Calculated properties

Calculations on selenium [Pmma] ((100)-plane biaxial strain: +1.2%) with r2SCAN+D4 yield a near-Fermi-level density of states (DOS, window half-width ≈ 0.2 eV) of 0.462 states/eV per atom.
With PW91, we obtain for zirconium nitride [P63/mmc] a minimum optical phonon frequency ω_min at the Γ point (imaginary modes negative) of 172.8 1/cm.
Calculations on Pb2HfTiO6 [R3m] (+0.5% biaxial strain in the (11-20) plane) with PBEsol yield a cell volume per atom of 13.2 Å^3/atom.
Calculations on Sr2PbTi3O9 [P4/mmm] (at a pressure of 4 GPa) with r2SCAN yield a relative change in volume ΔV/V0 of -2.004 %.
With PET-OMat-S (machine-learned potential), we obtain for BaLa2FeO6 [R-3] a cell volume per atom of 16.4 Å^3/atom.
Calculations on an atomically thin sheet of WZrS3Se with HSE06 (remark: doubtful: this k-mesh is coarse for a metal) yield a work function φ of 6.14 eV.
Calculations on Ru3Ir2Co [C2/m] with PET-OMat-S (machine-learned potential) yield a minimum optical phonon frequency ω_min at the Γ point (imaginary modes negative) of 105.1 1/cm.
Calculations on Cu2OSe [P-6m2] with MACE-MPA-0 (machine-learned potential) yield a cell volume per atom of 15.9 Å^3/atom.